crystal & space group & functional & result \\
\hline
NiAs-type BiRh & - & r2SCAN & states at the Fermi level per eV per atom of its element (Rh 4d) 0.63; states at the Fermi level per eV per atom of its element (Bi 6s) 0.075; states at the Fermi level per eV per atom of its element (Bi 6p) 0.41 \\
Zn$_{4}$Ni$_{5}$Fe & P4/mmm & r2SCAN & states at the Fermi level per eV per atom of its element (Fe 3d) 0.69; states at the Fermi level per eV per atom of its element (Ni 3d) 0.33; states at the Fermi level per eV per atom of its element (Zn 3d) 0.009 \\
ScFeP & P-62m & r2SCAN & states at the Fermi level per eV per atom of its element (Sc 3d) 0.33; states at the Fermi level per eV per atom of its element (Fe 3d) 0.62; states at the Fermi level per eV per atom of its element (P 3p) 0.081 \\
PuPa$_{3}$K$_{4}$Te$_{8}$ & R$\bar{3}$m & r2SCAN+rVV10 & states at the Fermi level per eV per atom of its element (Pa 6d) 0.59; states at the Fermi level per eV per atom of its element (Pa 5f) 0.80; states at the Fermi level per eV per atom of its element (Pu 6d) 0.19; states at the Fermi level per eV per atom of its element (Pu 5f) 2.94; states at the Fermi level per eV per atom of its element (Te 5s) 0.006; states at the Fermi level per eV per atom of its element (Te 5p) 0.050 \\